DFT results

crystal	symmetry	theory	remark	enthalpy of mixing ΔH_mix from the Fm-3m end members VB and NbB [meV atom⁻¹]
tetragonal Nb2VB3	I4/mmm, no. 139	DFT (LDA)	doubtful: the cell and its end members may not have kept one structure	65.22